Q: What does Stillinger-Weber (force field) give for the (110) surface plane of Cd1 Hg2 Se2 Te1 in Cmc21 (13.2 Å film)?
A: The surface energy per unit area is 0.6 J/m².

Task: estimate the vdW-DF3-opt2 result for the (001) surface plane of Ca2 N3 Nb1 in C2/c (10.5 Å film) (remark: doubtful: it includes the strain energy of another functional's geometry).
Answer: surface energy per unit area 1.5 J/m²

Task: estimate the LDA result for the (110) surface plane of Ag1 Al1 La1 Y1 in P4mm (5.0 Å film) (remark: doubtful: it includes the strain energy of another functional's geometry).
Answer: surface energy per unit area 1.1 J/m²

Q: What does r2SCAN give for the (001) surface plane of Pt1 S2 in Fd-3m (10.0 Å film)?
A: The surface energy per unit area is 0.9 J/m².

Q: What does HSE06 give for the (100) surface plane of Ag8 Y3 in C2/m (9.1 Å film) (remark: doubtful: it includes the strain energy of another functional's geometry)?
A: The surface energy per unit area is 1.1 J/m².

Task: estimate the optB88-vdW result for the (110) surface plane of In1 V2 in I4/mmm (4.5 Å film) (remark: doubtful: it includes the strain energy of another functional's geometry).
Answer: surface energy per unit area 1.6 J/m²

Task: estimate the PBEsol result for the (010) surface plane of Ag2 F5 H2 in Immm (9.6 Å film).
Answer: surface energy per unit area 0.1 J/m²

Task: estimate the MACE-MPA-0 (machine-learned potential) result for the (11-20) surface plane of Co1 Cu1 S2 in R-3m (14.9 Å film).
Answer: surface energy per unit area 0.7 J/m²

Q: What does r2SCAN give for the (100) surface of YPtZnAl2 in I4mm (6.1 Å film)?
A: The surface energy per unit area is 1.5 J/m².

Task: estimate the PET-MAD-S 1.6 (machine-learned potential) result for the (001) surface plane of Mo9 Ta2 in P-1 (13.6 Å film).
Answer: surface energy per unit area 3.4 J/m²

Task: estimate the PBEsol result for the (100) surface of SrMg2InGe in I4mm (6.8 Å film).
Answer: surface energy per unit area 0.9 J/m²

Q: What does r2SCAN give for the (110) surface plane of Ir2 Ru1 W3 in P4/mmm (7.8 Å film)?
A: The surface energy per unit area is 3.6 J/m².